Task: estimate the HSE06 hybrid DFT result for CsIn2Te4 in C2/m, #12.
Answer: calculated electronic band gap 1.61 eV